Crystal, Space group, Theory, Remark, Result
Ti3NbSe8, P-3m1, rev-vdW-DF2, -, N(E) within ~0.4 eV of EF 0.440 states/eV per atom
AlCu, R-3m, EAM (force field), -, ΔE relative to Cmcm 6.70 meV atom⁻¹
Mn4As3, C2/m, hybrid DFT (HSE06), not the ground state; doubtful: it includes the strain energy of another functional's geometry, formation energy per atom 0.03 eV/atom
PbFeBa₂S₆, P4/mmm, mBEEF, -, net spin moment 0.40 μB per atom